Calculated properties

C7H4Br2Se [P21/m, no. 11]
functional: PBEsol+D3(BJ)
remark: doubtful: it includes the strain energy of another functional's geometry
energy of formation: 0.20 eV per atom

MgHg2Zn3S6 [Cm]
functional: mBJ
mean electron mass: 0.29 electron masses

Zr2PtNiSi4 [Pm, no. 6], (100) in-plane biaxial strain of +3%, no out-of-plane cell relaxation
functional: DFT-PBEsol
density of states within about 0.2 eV of the Fermi level: 0.555 states/eV per atom
energy relative to the unstrained cell: 26.80 meV/atom
mean in-plane stress, positive in tension: 8.642 GPa

Cu3AsTe4 [I-42m]
functional: DFT-PBEsol
energy of formation: -0.01 eV per atom

double perovskite NaLa2TaO6, (100) biaxial strain, ε = +2.4%
functional: DFT-r2SCAN
longest distance from La to its first shell of neighbours: 2.904 Å
strain normal to the (100) plane: -1.639 %

Co2PdSiO4 [Fmm2, no. 42]
functional: DFT-r2SCAN
volume: 11.7 Å³ per atom

TiAu6Pb [C2/m, no. 12]
functional: DFT-PBEsol
density of states within about 0.2 eV of the Fermi level: 0.451 states/eV per atom

BaTiO3 [P3m1, no. 156]
functional: DFT-HSE06
computed band gap: 3.41 eV
observed: BaTiO3 (perovskite, P4mm): band gap 3.3 eV (approximate)

BAl3Sb2As2 [Cmm2, no. 35]
functional: DFT-HSE06
computed smallest direct gap: 0.808 eV

YPd2In3 [P6/mmm, no. 191]
functional: PET-OMAD-S (machine-learned potential)
volume: 20.7 Å³ per atom

ordered AlP0.2Sb0.8 [I-4, no. 82], at 3 GPa
functional: TASK
remark: doubtful
mean electron mass: 0.31 electron masses

YMn2SnSi [I4mm, no. 107]
functional: rMS-RPBEl
remark: not the ground state
net moment: 0.85 μB per atom

Zr4CrN5 [R-3m, no. 166]
functional: SOGGA
density of states within about 0.2 eV of the Fermi level: 0.324 states/eV per atom
spin polarisation near the Fermi level: -10.44 %
largest spin moment on one atom: 2.271 μB

CoAu5In2Bi2 [P3m1, no. 156], at 1 GPa
functional: PBEsol+DMFT
largest lasting moment of a d shell in the paramagnet: 0.402 μB
largest instantaneous moment of a d shell: 1.445 μB
mass enhancement of the quasiparticles: 1.325

In3GaTe2Se2 [R3m], +1.2% biaxial strain in the (0001) plane
functional: HSE06+D3
computed smallest direct gap: 0.466 eV
energy relative to the unstrained cell: 2.313 meV/atom
mean in-plane stress, positive in tension: 0.830 GPa

RbCuMnTe2 [I-4m2], -1.2% uniaxial strain along [001]
functional: DFT-HSE06
computed band gap: 1.78 eV

PdAgGa2 [P4/mmm], on the lattice of PdCuGa2
functional: WC
computed band gap: 0.00 eV

MgTiAg4 [Cmmm, no. 65]
functional: SCAN+rVV10
density of states within about 0.2 eV of the Fermi level: 0.421 states/eV per atom

Cu2AlGaO4 [R-3m, no. 166]
functional: DFT-r2SCAN
volume: 10.4 Å³ per atom

Hf2Nb2B3 [C2/m, no. 12]
functional: DFT-r2SCAN
density of states within about 0.2 eV of the Fermi level: 0.409 states/eV per atom

CoPd2Sb8 [P-1]
functional: SevenNet-0 (machine-learned potential)
remark: doubtful: it relaxed to a cell whose proportions differ from the given one's by over 8%
shear modulus (Hill average): 13.85 GPa
Young's modulus (Hill average): 38.99 GPa
Poisson's ratio (Hill average): 0.408
longitudinal speed of sound in a polycrystal: 3.352 km/s
transverse speed of sound in a polycrystal: 1.324 km/s
elastic Debye temperature: 155.3 K

ScTi2N3 [P-3m1, no. 164], at the lattice parameters of ScHf2N3
functional: rMS-RPBEl
density of states within about 0.2 eV of the Fermi level: 0.371 states/eV per atom

BaSrTiS4 [P21/m, no. 11]
functional: DFT-HSE06
lattice constant a: 6.873 Å
lattice constant b: 6.786 Å
lattice constant c: 8.641 Å
density: 3.480 g/cm³
mean distance to the nearest neighbour: 2.480 Å
β of the conventional cell: 108.2 °

CoCuAl [I4mm, no. 107], uniaxially strained by -1.5% along [100]
functional: DFT-PBEsol
density of states within about 0.2 eV of the Fermi level: 0.534 states/eV per atom
mean Fermi velocity: 3.575 10⁵ m/s